Calculated properties

The band of the symmetric Ru-C stretch of C bonded to O and Ru (mixed with the skeletal bend at CH bonded to two C and Ru; skeletal bend at C bonded to O and Ru; one mode per cell) at the reacting site after the step Ru(chd)(CO)3 → Ru(chd)(CO)2* + CO (chd = 1,3-cyclohexadiene) on SiO2(101) (α-cristobalite, 4.9 single silanols/nm²) (supercell cross-section 1.6 nm²) was studied in r²SCAN+rVV10 (remark: the product may have lower forms), where its bond length averaged over the stretching bonds equals 1.867 angstrom, its Cartesian force constant of the bonded pair projected onto the bond axis equals 12.9 eV/Å² and its share of the assigned vibration in the band equals 29 %.